First-principles data

| Crystal | Symmetry | System | Theory | Remark | Result | experimental value |
|---|---|---|---|---|---|---|
| MnP-type PtGe | Pnma | - | PBE | - | DOS near E_F (about ±0.2 eV) 0.260 states/eV per atom | - |
| hexagonal TiMoS4 | P-6m2, no. 187 | molybdenum-site rhenium, 1-in-4 replacement | MACE-MPA-0 (machine-learned potential) | doubtful: it includes the strain energy of another functional's geometry | substitutional energy 1.41 eV | - |
| rhombohedral InGaMgO4(11-20) surface | R3m, no. 160 | film thickness 8.4 Å | PBE | - | ionization potential (IP) 5.96 eV | - |
| orthorhombic Hf3SiO8 | Cmmm, no. 65 | - | MACE-MPA-0 (machine-learned potential) | - | atomic volume 11.4 Å^3/atom | - |
| triclinic ordered Si0.5Ge1.5N2O | P1, no. 1 | - | PBEsol | - | E_f -0.90 eV/atom | - |
| rhombohedral GeBi2Se2Te2 | R3m, no. 160 | nanosheet, 1-layer-thick film | PET-OMAD-S (machine-learned potential) | doubtful: it includes the strain energy of another functional's geometry | E_f -0.19 eV/atom | - |
| monoclinic In4Al2As3N3 | Cm, no. 8 | - | SCAN | - | DOS near E_F (about ±0.4 eV) 0.040 states/eV per atom | - |
| triclinic ordered Sb2Se1.5Te1.5 | P-1, no. 2 | selenium-site chlorine (6-fold site), 1-in-9 replacement | r2SCAN+rVV10 | - | theoretical largest energy gap near the Fermi level 0.254 eV; theoretical occupied-unoccupied gap 0.000 eV | undoped Sb2Se1.5Te1.5 (alloy): optical gap = 0.09 eV (optical properties) |
| alpha-PbO2-type GeO2(010) surface | - | film thickness 5.4 Å | PBEsol | - | CBM depth below vacuum 6.24 eV | - |
| RbKBrI | P4/mmm | - | B3LYP | - | theoretical largest energy gap near the Fermi level 5.381 eV; theoretical occupied-unoccupied gap 5.381 eV | - |
| WMoS4 | Pmma | sheet, 1 layer | PBE+D3(BJ) | - | ionization potential (IP) 5.78 eV | - |
| monoclinic HgP4 | P2_1/c, no. 14 | phosphorus-site selenium (next to 2 P), 1-in-24 replacement | r2SCAN | - | substitutional energy 0.82 eV | - |